Calculated properties

## hydroxylated α-Al₂O₃(0001), with 15.3 bridging OH per nm², reaction O-H* + O-La(OH)2* → (O)2La(OH)* + H2O (condensation; following O-H* + LaCp3 → O-La(C5H5)2* + CpH and then O-La(C5H5)2* + H2O → O-La(C5H5)(OH)* + CpH and then O-La(C5H5)(OH)* + H2O → O-La(OH)2* + CpH; the grafted La is bonded to one O and two OH of the surface), 1.37 nm² surface cell
r²SCAN+rVV10 results
highest occupied level of the slab relative to the vacuum level before the reaction: -5.43 eV
lowest unoccupied eigenvalue of the slab prior to the step (E_vac = 0): -0.85 eV
change in outward dipole moment per cell from the initial surface to the transition state: 0.00 e Å

## atomic fluorine adsorbed on the Si–Ti-terminated (0001) surface of Ti₅Si₃, adsorbate density 10.4 F nm⁻² (5/cell), lowest-energy position of the weakest-bound atom, remaining adsorbates on the surface
rev-vdW-DF2 results
remark: metastable, as a structure with one of the layer's atoms under the surface lies lower
largest F-induced displacement of a host atom (all F atoms in the cell combined): 0.67 Å
energy needed to deform the host lattice to accommodate all F atoms in the cell: 1.89 eV

## reaction Cu(P(CH3)3)Cp(g) + 15/2 N2O(g) → Cu(s) + P(CH3)3(g) + 5 CO(g) + 15/2 N2(g) + 5/2 H2O(g)
optB88-vdW//rev-vdW-DF2 results
remark: this method missed its lab check, putting depositions too far uphill
E_elec(products) − E_elec(reactants): -13.80 eV
Δ_rG at 200 °C, p_i = 1 bar for every gas: -20.03 eV
Δ_rG at 300 °C, p_i = 1 bar for every gas: -21.19 eV
Δ_rG at 400 °C, p_i = 1 bar for every gas: -22.35 eV

## Co(0001) (clean surface), C atom (in CH3Zn; bonded to 3 H and Zn) of reacted ZnMe2 (split into CH3Zn (on Co) and CH3 (on Co)), surface coverage 1.19 nm⁻²
r²SCAN ΔSCF on r²SCAN+rVV10 geometries results
remark: its lab check passed, but had no case like this; other products may be lower; the hole is probably overscreened in this small cell; a charge-transfer final state, so the main line may lie higher
C 1s binding energy (referenced to the Fermi level, calibrated to one measured line): 283.08 eV

## intermetallic RhAl (space group Pm-3m), La diffusing by the vacancy mechanism, on the Rh sublattice, in a pair with one Rh vacancy
RPBE on r²SCAN geometries results
remark: not checked against measurements; an upper bound; activation energies built on it missed their lab check
activation energy for migration in three dimensions: 3.10 eV
peak energy of the highest impurity–vacancy exchange step, measured from the most strongly bound impurity–vacancy pair: 0.53 eV

## a-InZnO (In:Zn = 2:1), O atom (bonded to 3 In and 1 Zn; 3.15 Å from the defect) at an O vacancy (charge +2; the missing O was bonded to 4 In and 1 Zn; nearest metals In at 2.3 Å, In at 2.3 Å, Zn at 2.4 Å, In at 2.4 Å and In at 2.5 Å)
r2SCAN results
remark: such values missed their lab check; a learned potential made the glass
oxygen-17 quadrupolar coupling C_Q: -3.07 MHz
EFG asymmetry parameter η: 0.29

## Rh(111) slab, initially bare, with O surface coverage of 12.1 atoms per square nanometre, reaction 1/2 O2(g) → O(surface), surface unit cell of 0.75 nm²
rev-vdW-DF2//r²SCAN+rVV10 results
remark: r2SCAN+rVV10 missed its lab check; a rebuilt layer, which a real surface needn't reach; r2SCAN+rVV10's magnetism here may be an artefact
mean reaction energy between zero coverage and this coverage: -1.64 eV
average ΔE of reaction over the coverage range from 8.0 per nm² to the present coverage: -1.13 eV

## a-InGaO (In:Ga = 1:1), O atom (neighbours Ga at 1.84 Å (which has 4 O), Ga at 2.08 Å (5 O), Ga at 2.18 Å (5 O), In at 2.23 Å (6 O)), defect-free, melt-quenched sample 8, broadened by 1 eV, energy scale aligned to the experimental peak of ZnO
LAK with a full core hole on r²SCAN geometries results
remark: not checked against measurements; a learned potential made the glass
X-ray absorption cross-section σ at O K-edge peak 1 of 2: 1.04 Mb
σ_peak (O K-edge, 2nd of 2 peaks): 0.97 Mb

## molybdenite (MoS₂) (space group P6₃/mmc), C-on-S substitution, net magnetization 0 μB (q = 0), 1 μB (q = -1)
HISS results
remark: this method missed its lab check
(0/1-) thermodynamic transition level above the valence band edge: 0.60 eV
(0/1-) thermodynamic transition level below the conduction band edge: 0.73 eV

## gaseous TeF, name: tellurium monofluoride
binary-encounter-Bethe (BEB) theory on G0W0 levels//ωB97X-D3(BJ) results
remark: not checked against measurements
electron energy E_max at peak ionization cross section: 67 eV

## isolated Ag adatom on Al(111) under 1.5% biaxial tensile strain
transition-state theory on PBEsol with r²SCAN+rVV10's prefactor results
remark: not checked against measurements; the prefactor is assumed, and may be tenfold off
exchange rate per path with a surface atom at 25 °C: 330 s⁻¹
exchange rate per path with a surface atom at 100 °C: 29000 s⁻¹
exchange rate per path with a surface atom at 250 °C: 4.6e+06 s⁻¹
exchange rate per path with a surface atom at 400 °C: 7.8e+07 s⁻¹

## monoclinic ZrO2 (space group P21/c), Cl on O's site next to Ga on Zr's site, charge +1, spin 1/2, on the O site with 3 Zr at a mean 2.09 Å, about C1 symmetry, nucleus: Cl with 1 Ga at 2.34 Å and 2 Zr at 2.50 to 2.62 Å, part of the defect, 2.87 Å from the atom with the most spin
r²SCAN on HSE06 geometries results
remark: this charge is never the stable one; the isotropic part lacks core polarization; in a test radical the isotropic part was over 25% off the all-electron value
Fermi contact term for ³⁵Cl: 3.28 MHz
A_aniso(³⁵Cl) (A∥ = A_iso + 2A_aniso): 3.88 MHz

## single Ti atom adsorbed on 4H-SiC(0001) whose top-layer Si atoms each carry one H, reacted surface configurations included
HSE06+D3(BJ)//r²SCAN+rVV10 results
remark: the same calculation in r2SCAN+rVV10 missed its lab check; it reacts with the surface, and a lower structure may well be missing
adatom adsorption energy vs. free atom, sign chosen so that positive means bound: 2.21 eV

## unmodified gold (111), ordered monolayer of the carboxylic acid C7H5F9O2 (R-COOH → RCOO* + ½ H2, R = 1H,1H,2H,2H-perfluorohexyl), 2.75 molecules per square nanometre, with 1 in the computational cell
r²SCAN+rVV10 on rev-vdW-DF2 geometries results
remark: this kind of calculation missed its lab check; such changes were mostly too negative; without the herringbone reconstruction
change in work function after coating (Δφ): 0.18 eV

## (0001)-oriented wurtzite Al₀.₆₇Sc₀.₃₃N between shorted (110)-oriented molybdenum electrodes, 8 cation planes thick, ordered alloy with zigzag chains of the rarer cation, bcc Mo strained to fit the film, abrupt single-domain model, with Al in place of all the outermost cations at its top interface, polarized toward the top interface, planes counted from the interface that the polarization points away from
r²SCAN+rVV10 results
remark: not checked against measurements
mean cation Bader charge q_Bader in cation plane 7: 2.22 e
mean cation Bader charge q_Bader in cation plane 8: 2.13 e

## β-Si₃N₄ (space group P6₃/m), Ir interstitial, charge -3, atom: Si with 4 N at 1.80 to 1.83 Å and 1 Ir at 2.33 Å, 2.3 Å from the defect
HSE06 ΔSCF on r²SCAN geometries results
remark: such values missed their lab check; the frozen core may make Si's shifts 10 to 20% too large
Si 2p core-level shift relative to the perfect crystal: -2.56 eV

## shorted capacitor of wurtzite Al0.67Sc0.33N (0001) on Pt(111) and under W-ended WN(0001), 8 cation planes thick, ordered alloy with zigzag chains of the rarer cation, fcc Pt and NiAs-type WN strained to fit the film, abrupt single-domain model, polarized away from the top interface, at the interface that the polarization points away from
r²SCAN+rVV10 results
remark: not checked against measurements
distance between the film's outermost cation plane and the first electrode plane: 2.46 Å
buckling of the interfacial electrode plane: 0.08 Å
areal charge density σ of the nearer electrode half from Bader analysis: 3.64 e/nm²
average Bader charge of the film's outermost N atoms: -1.99 e
maximum protrusion of film nitrogen beyond the film's outermost cations: 0.86 Å

## wurtzite Al₀.₇₅Sc₀.₂₅N in which Hf replaces 2.08% of the cations and C replaces 2.08% of the anions, no applied stress, one quasirandom Al₃₅Sc₁₂HfCN₄₇ supercell, single-domain homogeneous reversal by way of the h-BN-type structure
r2SCAN results
remark: not checked against measurements
energy barrier for polarization reversal: 119.1 meV per formula unit
ΔE(reversed − initial), same dopant site occupancy: 2.5 meV per formula unit
half the switched polarization along c: 114.4 μC/cm²

## vacancy-compensated Sc-doped HfO₂ (monoclinic, P21/c) with 12.5% Sc on cation sites and 3.12% vacancies on O sites, polar-phase (111) in-plane lattice, ε_∥ = +2%, this phase in its lowest-energy epitaxial orientation, single quasirandom Hf₂₈Sc₄O₆₂ supercell
HSE06 on r²SCAN+rVV10 geometries results
remark: not checked against measurements
ΔE relative to the polar Pca2_1 film: 12.0 meV per formula unit

## substitutional Cu (Si site) at the (101) twin boundary of NiSi in the MnP structure, GB solute coverage = 0.99 atoms nm⁻²
r2SCAN results
remark: a lower structure may exist
min. Cu-Ni interatomic distance, d_min: 2.47 Å
min. Cu-Si interatomic distance, d_min: 2.51 Å
Q_Bader of solute Cu: 0.05 e
expansion normal to the boundary relative to the clean boundary: -0.01 Å

## Si₂H₆(ads) → SiH₃SiH₂(ads) + H(ads) on Mo₃Si(110) (Si termination, Si precoverage 8.9 nm⁻²), 1.35 nm² surface supercell
harmonic transition-state theory on rev-vdW-DF2 results
remark: this method missed its lab check on clean surfaces' barriers
log10 of the forward rate constant in s⁻¹ at 200 °C: 7.0
log10 of the forward rate constant in s⁻¹ at 300 °C: 7.8
log10 of the forward rate constant in s⁻¹ at 400 °C: 8.3
log10(k_rev/s⁻¹) at 300 °C, per site at unit coverages: 0.9
common logarithm of the reaction probability per molecule striking the surface from the gas at 300 °C: -3.4

## polar orthorhombic (Pca21) Hf₀.₅Zr₀.₅O₂ with Sr on 6.25% of the cation sites and compensating vacancies on 3.12% of the O sites, biaxially strained (-2%) (001) film, single Hf₁₅Zr₁₅Sr₂O₆₂ SQS, coherent polarization reversal, O-crossing path through Pbcm (cation planes traversed)
r²SCAN+rVV10 results
average relative displacement of anions and cations on polarization reversal: 0.662 Å
path-averaged dynamical charge of the anion: -1.96 e

## platinum adatom on magnesium (0001)
transition-state theory on PBEsol results
remark: the same calculation in r2SCAN+rVV10 missed its lab check on barriers; the adatom is metastable, as it's lower once it enters or rearranges the surface; the prefactor is assumed, and may be tenfold off
exchange rate per path with a surface atom at 25 °C: 6.8e+09 s⁻¹
exchange rate per path with a surface atom at 100 °C: 3.4e+10 s⁻¹
exchange rate per path with a surface atom at 250 °C: 2.2e+11 s⁻¹
exchange rate per path with a surface atom at 400 °C: 6.9e+11 s⁻¹

## SiH₃Cl* dissociating to SiH₃* + Cl* on Co/Si-terminated CoSi(100) at 2.6 acac/nm², 1.56 nm² cell, acac: acetylacetonate
optB88-vdW//rev-vdW-DF2 results
remark: not checked against measurements
ΔE_rxn (species adsorbed separately): -0.01 eV